Calculated properties

When PtV<sub>2</sub>O<sub>6</sub> (C2/c, monoclinic) is calculated with r²SCAN+U, the bulk modulus is 64 GPa. When Hf4AsN4Te (P-6m2) is calculated with r²SCAN, the bulk modulus is 149 GPa. We ran r²SCAN on Co<sub>5</sub>Ge (P-62m, hexagonal) and found that its bulk modulus is 202 GPa. When Zr<sub>5</sub>N<sub>6</sub> (R-3m, rhombohedral) is calculated with GGA-PBEsol, the bulk modulus is 213 GPa. We ran r²SCAN on CsK<sub>2</sub> (Fd-3m, cubic) and found that its bulk modulus is 3 GPa. When NaLi<sub>4</sub>Mg<sub>4</sub>Zn<sub>5</sub>BeAl<sub>5</sub>Te<sub>20</sub> (I-4, tetragonal) is calculated with r²SCAN, the bulk modulus is 37 GPa. When ordered Sn<sub>0.875</sub>Ge<sub>0.125</sub>O<sub>2</sub> (Immm, orthorhombic) is calculated with r²SCAN, the bulk modulus is 210 GPa. We ran r²SCAN+rVV10 on Ge<sub>2</sub>AsTe<sub>3</sub> (Immm, orthorhombic) and found that its bulk modulus is 60 GPa.